Simulation summary

| formula | symmetry | case | theory | remark | result |
|---|---|---|---|---|---|
| CdCN2 | R-3m | electrons | HSE06 + SOC | - | Seebeck coefficient at 900 K (doping 1e+18 per cm³) -706 μV/K; Seebeck coefficient at 900 K (doping 1e+19 per cm³) -508 μV/K; Seebeck coefficient at 900 K (doping 1e+20 per cm³) -312 μV/K; Seebeck coefficient at 900 K (doping 1e+21 per cm³) -137 μV/K |
| KC6O3NH2Cl2 | P-1 | holes | HSE06 + SOC | - | Seebeck coefficient at 900 K (doping 1e+18 per cm³) 720 μV/K; Seebeck coefficient at 900 K (doping 1e+19 per cm³) 522 μV/K; Seebeck coefficient at 900 K (doping 1e+20 per cm³) 324 μV/K; Seebeck coefficient at 900 K (doping 1e+21 per cm³) 125 μV/K |
| HoB2C2 | P4/mbm | electrons | r2SCAN + SOC | The undoped crystal's own electrons and holes change the coefficient by 10 μV/K or more up to 10²⁰ per cm³ at 300 K, up to 10²¹ at 600 K and up to 10²¹ at 900 K, and the second set's often at heavier doping and lower temperature too. Those values hang on the overlap, and on giving electrons and holes the same relaxation time. r2SCAN can close a real gap. In the DFT code and without spin-orbit coupling, HSE06 gives these bands no gap | Seebeck coefficient at 900 K (doping 1e+18 per cm³) -13 μV/K; Seebeck coefficient at 900 K (doping 1e+19 per cm³) -13 μV/K; Seebeck coefficient at 900 K (doping 1e+20 per cm³) -13 μV/K; Seebeck coefficient at 900 K (doping 1e+21 per cm³) -12 μV/K |
| pyrite-type SiAs2 | Pa-3 | holes | r2SCAN + SOC | The undoped crystal's own electrons and holes change the coefficient by 10 μV/K or more up to 10²¹ per cm³ at 300 K, up to 10²¹ at 600 K and up to 10²¹ at 900 K, and the second set's often at heavier doping and lower temperature too. Those values hang on the overlap, and on giving electrons and holes the same relaxation time. r2SCAN can close a real gap. HSE06 gives these bands no gap | Seebeck coefficient at 900 K (doping 1e+18 per cm³) 11 μV/K; Seebeck coefficient at 900 K (doping 1e+19 per cm³) 11 μV/K; Seebeck coefficient at 900 K (doping 1e+20 per cm³) 11 μV/K; Seebeck coefficient at 900 K (doping 1e+21 per cm³) 12 μV/K |
| ordered Ba0.5Sr0.5Ga2O4 | Imm2 | conduction electrons | HSE06 + SOC | - | Seebeck coefficient at 900 K (doping 1e+18 per cm³) -510 μV/K; Seebeck coefficient at 900 K (doping 1e+19 per cm³) -314 μV/K; Seebeck coefficient at 900 K (doping 1e+20 per cm³) -137 μV/K |
| SrAlO(BO3) | Pccn | electrons | HSE06 + SOC | - | Seebeck coefficient at 900 K (doping 1e+18 per cm³) -550 μV/K; Seebeck coefficient at 900 K (doping 1e+19 per cm³) -353 μV/K; Seebeck coefficient at 900 K (doping 1e+20 per cm³) -168 μV/K |
| BaNiC2 | Amm2 | conduction electrons | r2SCAN + SOC | The undoped crystal's own electrons and holes change the coefficient by 10 μV/K or more up to 10¹⁸ per cm³ at 300 K, up to 10¹⁹ at 600 K and up to 10²⁰ at 900 K, and the second set's often at heavier doping and lower temperature too. Those values hang on the gap, and on giving electrons and holes the same relaxation time. r2SCAN usually makes a gap too narrow. HSE06 gives these bands a gap of 0.77 eV | Seebeck coefficient at 900 K (doping 1e+18 per cm³) -82 μV/K; Seebeck coefficient at 900 K (doping 1e+19 per cm³) -106 μV/K; Seebeck coefficient at 900 K (doping 1e+20 per cm³) -253 μV/K; Seebeck coefficient at 900 K (doping 1e+21 per cm³) -195 μV/K |
| Cs2KRh(CN)6 | P21/c | conduction electrons | HSE06 + SOC | The electrons are so heavy that they may hop rather than move in bands, which the calculation assumes | Seebeck coefficient at 900 K (doping 1e+18 per cm³) -795 μV/K; Seebeck coefficient at 900 K (doping 1e+19 per cm³) -596 μV/K; Seebeck coefficient at 900 K (doping 1e+20 per cm³) -398 μV/K; Seebeck coefficient at 900 K (doping 1e+21 per cm³) -194 μV/K |
| BaSrGeO4 | P212121 | holes | HSE06 + SOC | The holes are so heavy that they may hop rather than move in bands, which the calculation assumes | Seebeck coefficient at 900 K (doping 1e+18 per cm³) 862 μV/K; Seebeck coefficient at 900 K (doping 1e+19 per cm³) 663 μV/K; Seebeck coefficient at 900 K (doping 1e+20 per cm³) 465 μV/K; Seebeck coefficient at 900 K (doping 1e+21 per cm³) 269 μV/K |
| Nd4O4Se3 | Amm2 | conduction electrons | r2SCAN + SOC | - | Seebeck coefficient at 900 K (doping 1e+18 per cm³) -647 μV/K; Seebeck coefficient at 900 K (doping 1e+19 per cm³) -450 μV/K; Seebeck coefficient at 900 K (doping 1e+20 per cm³) -258 μV/K; Seebeck coefficient at 900 K (doping 1e+21 per cm³) -90 μV/K |
| Sr2GeSe2S2 | Ama2 | holes | HSE06 + SOC | - | Seebeck coefficient at 900 K (doping 1e+18 per cm³) 746 μV/K; Seebeck coefficient at 900 K (doping 1e+19 per cm³) 548 μV/K; Seebeck coefficient at 900 K (doping 1e+20 per cm³) 351 μV/K; Seebeck coefficient at 900 K (doping 1e+21 per cm³) 161 μV/K |
| CaMoN3 | C2/m | holes | HSE06 + SOC | - | Seebeck coefficient at 900 K (doping 1e+18 per cm³) 827 μV/K; Seebeck coefficient at 900 K (doping 1e+19 per cm³) 631 μV/K; Seebeck coefficient at 900 K (doping 1e+20 per cm³) 432 μV/K; Seebeck coefficient at 900 K (doping 1e+21 per cm³) 229 μV/K |
| monoclinic yttrium(III) oxide | C2/m | holes | HSE06 + SOC | - | Seebeck coefficient at 900 K (doping 1e+18 per cm³) 846 μV/K; Seebeck coefficient at 900 K (doping 1e+19 per cm³) 647 μV/K; Seebeck coefficient at 900 K (doping 1e+20 per cm³) 449 μV/K; Seebeck coefficient at 900 K (doping 1e+21 per cm³) 253 μV/K |
| cubic KCdF3 | Pm-3m | electrons | r2SCAN + SOC | - | Seebeck coefficient at 900 K (doping 1e+18 per cm³) -540 μV/K; Seebeck coefficient at 900 K (doping 1e+19 per cm³) -343 μV/K; Seebeck coefficient at 900 K (doping 1e+20 per cm³) -160 μV/K |
| YSc3(BO3)4 | R32 | holes | r2SCAN + SOC | - | Seebeck coefficient at 900 K (doping 1e+18 per cm³) 805 μV/K; Seebeck coefficient at 900 K (doping 1e+19 per cm³) 607 μV/K; Seebeck coefficient at 900 K (doping 1e+20 per cm³) 409 μV/K; Seebeck coefficient at 900 K (doping 1e+21 per cm³) 214 μV/K |
| Bi2InS4F | C2/m | electrons | HSE06 + SOC | - | Seebeck coefficient at 900 K (doping 1e+18 per cm³) -688 μV/K; Seebeck coefficient at 900 K (doping 1e+19 per cm³) -490 μV/K; Seebeck coefficient at 900 K (doping 1e+20 per cm³) -294 μV/K; Seebeck coefficient at 900 K (doping 1e+21 per cm³) -121 μV/K |
| cubic magnesium germanide | - | holes | r2SCAN + SOC | The undoped crystal's own electrons and holes change the coefficient by 10 μV/K or more up to 10¹⁹ per cm³ at 600 K and up to 10²⁰ at 900 K, and the second set's often at heavier doping and lower temperature too. Those values, of which some even have their sign reversed, hang on the gap, and on giving electrons and holes the same relaxation time. r2SCAN usually makes a gap too narrow. HSE06 gives these bands a gap of 0.44 eV | Seebeck coefficient at 900 K (doping 1e+18 per cm³) -23 μV/K; Seebeck coefficient at 900 K (doping 1e+19 per cm³) 140 μV/K; Seebeck coefficient at 900 K (doping 1e+20 per cm³) 280 μV/K; Seebeck coefficient at 900 K (doping 1e+21 per cm³) 124 μV/K |
| KYHP3O10 | P-1 | conduction electrons | r2SCAN + SOC | - | Seebeck coefficient at 900 K (doping 1e+18 per cm³) -556 μV/K; Seebeck coefficient at 900 K (doping 1e+19 per cm³) -359 μV/K; Seebeck coefficient at 900 K (doping 1e+20 per cm³) -172 μV/K; Seebeck coefficient at 900 K (doping 1e+21 per cm³) -27 μV/K |
| RuPS | P21/c | conduction electrons | HSE06 + SOC | - | Seebeck coefficient at 900 K (doping 1e+18 per cm³) -699 μV/K; Seebeck coefficient at 900 K (doping 1e+19 per cm³) -550 μV/K; Seebeck coefficient at 900 K (doping 1e+20 per cm³) -354 μV/K; Seebeck coefficient at 900 K (doping 1e+21 per cm³) -174 μV/K |
| D03 Cu3Al | - | conduction electrons | r2SCAN + SOC | The undoped crystal's own electrons and holes change the coefficient by 10 μV/K or more up to 10²¹ per cm³ at 300 K, up to 10²¹ at 600 K and up to 10²¹ at 900 K, and the second set's often at heavier doping and lower temperature too. Those values hang on the overlap, and on giving electrons and holes the same relaxation time. r2SCAN can close a real gap | Seebeck coefficient at 900 K (doping 1e+18 per cm³) 0 μV/K; Seebeck coefficient at 900 K (doping 1e+19 per cm³) 0 μV/K; Seebeck coefficient at 900 K (doping 1e+20 per cm³) 0 μV/K; Seebeck coefficient at 900 K (doping 1e+21 per cm³) 0 μV/K |
| KH3PO3F | P21/c | holes | HSE06 + SOC | The holes are so heavy that they may hop rather than move in bands, which the calculation assumes | Seebeck coefficient at 900 K (doping 1e+18 per cm³) 794 μV/K; Seebeck coefficient at 900 K (doping 1e+19 per cm³) 596 μV/K; Seebeck coefficient at 900 K (doping 1e+20 per cm³) 397 μV/K; Seebeck coefficient at 900 K (doping 1e+21 per cm³) 194 μV/K |
| M'-YTaO4 | P2/c | holes | HSE06 + SOC | - | Seebeck coefficient at 900 K (doping 1e+18 per cm³) 804 μV/K; Seebeck coefficient at 900 K (doping 1e+19 per cm³) 606 μV/K; Seebeck coefficient at 900 K (doping 1e+20 per cm³) 409 μV/K; Seebeck coefficient at 900 K (doping 1e+21 per cm³) 228 μV/K |
| Sr2WO5 | Pnma | conduction electrons | r2SCAN + SOC | - | Seebeck coefficient at 900 K (doping 1e+18 per cm³) -745 μV/K; Seebeck coefficient at 900 K (doping 1e+19 per cm³) -546 μV/K; Seebeck coefficient at 900 K (doping 1e+20 per cm³) -347 μV/K; Seebeck coefficient at 900 K (doping 1e+21 per cm³) -140 μV/K |
| ζ-vanadia | - | holes | HSE06 + SOC | The holes are so heavy that they may hop rather than move in bands, which the calculation assumes | Seebeck coefficient at 900 K (doping 1e+18 per cm³) 777 μV/K; Seebeck coefficient at 900 K (doping 1e+19 per cm³) 579 μV/K; Seebeck coefficient at 900 K (doping 1e+20 per cm³) 380 μV/K; Seebeck coefficient at 900 K (doping 1e+21 per cm³) 179 μV/K |